Crystal & System & Method & Lowest optical phonon at the zone centre (negative if imaginary) [cm⁻¹] & Mean electronic relative permittivity & experiment \\
\hline
γ-Si$_{3}$N$_{4}$ & at 6 GPa & DFT (PBEsol) & 314.1 & 5.246 & Si3N4 (amorphous) at ambient pressure: electronic permittivity = 3.8 \\